Calculated properties

1. (001) ZrCrB surface in P4/nmm, tetragonal, 20.1 Å thick layer: SevenNet-0 (machine-learned potential) specific surface energy 1.2 J/m^2
2. Hf₆BGe₂ in P31m, trigonal, substitutional W impurity at the Hf site (WHf) (14-fold site), 1 out of 18: r²SCAN+D3(BJ)-ATM DOS within ~0.4 eV of EF 0.417 states/eV per atom
3. YAlO₂S in P4mm, tetragonal, neutral S monovacancy (VS), 40 atoms per supercell, pure elements as reference: PBEsol formation energy 4.6 eV
4. Ge7S3SeTe3 in P1, Sn substituting for Ge (site 3 of 7), 1 in 14: optB86b-vdW (remark: doubtful: it includes the strain energy of another functional's geometry) substitution energy E_sub -0.1 eV
5. YFe₂O₄ in P2/m, monoclinic, substitutional Ga impurity at the Fe site (GaFe), 1 out of 8: r2SCAN (remark: doubtful: the moment doesn't fit the electron count, so bands are partly filled on this k-mesh) calculated largest energy gap near the Fermi level 0.805 eV, calculated energy gap between occupied and unoccupied states 0.052 eV
6. PtNi₃ in I4/mmm, tetragonal: HSEsol calculated bandgap energy 0.0 eV
7. (11-20) CaYRh₄Sn₂ surface in P-6m2, hexagonal, 4.4 Å thick layer: HSE12 (remark: doubtful: it includes the strain energy of another functional's geometry) specific surface energy 1.4 J/m^2
8. MnCu₄ZnAl₂ in P4/mmm, tetragonal: optB88-vdW DOS within ~0.4 eV of EF 0.373 states/eV per atom, DOS spin polarization near EF -17.86 %, highest spin moment of any atom 3.160 Bohr magnetons